First-principles data

crystal & case & functional & remark & molecular adsorption energy (negative if bound) [eV] \\
\hline
methylated a-SiO2 (SiOCH model) with 2.8 Si-CH3 and 1.4 OH per nm² & dicobalt hexacarbonyl tert-butylacetylene adsorbed, cell footprint 1.45 nm² & ωB97M-V//r²SCAN+rVV10 & not checked against measurements; its electronic state is in doubt; one patch of a glass that a learned potential made; the slab may have a lower form & -0.82 \\
Cl-covered Cu(100) (θ = 0.5 ML, fourfold hollow, c(2×2)) & tricarbonyl(trimethylenemethane)ruthenium adsorbed, cell footprint 1.01 nm² & RPBE//r²SCAN+rVV10 & not checked against measurements & 0.29 \\
amorphous HfO2 surface with an OH density of 6.7 nm⁻² & tetrakis(dimethylamido)hafnium adsorbed on a full inhibitor layer of acetic acid (bound by AcOH + OH* → C2H3O2* + H2O; 6.7 per nm²), less one molecule per cell,, cell footprint 1.19 nm² & r²SCAN+rVV10 & not checked against measurements; one patch of a glass that a learned potential made & -1.18 \\
bare W(110) surface & bis(ethylcyclopentadienyl)ruthenium adsorbed on a full inhibitor layer of aniline (bound by aniline → C6H6N* + ½ H2; 2.7 per nm²), less one molecule per cell,, cell footprint 1.48 nm² & rev-vdW-DF2//r²SCAN+rVV10 & not checked against measurements & -0.94 \\
bare Ru(0001) surface & bis(ethylcyclopentadienyl)ruthenium adsorbed on a full inhibitor layer of hexanethiol (bound by HexSH → C6H13S* + ½ H2; 5.7 per nm²), less one molecule per cell,, cell footprint 1.57 nm² & optB88-vdW//r²SCAN+rVV10 & not checked against measurements & -0.86 \\
TiN(100) (clean surface) & Mo(CO)6 adsorbed on a full inhibitor layer of pyridine (bound by pyridine → C5H4N* + ½ H2; 4.5 per nm²), cell footprint 1.78 nm² & r²SCAN+rVV10 & not checked against measurements; its electronic state is in doubt & -0.45 \\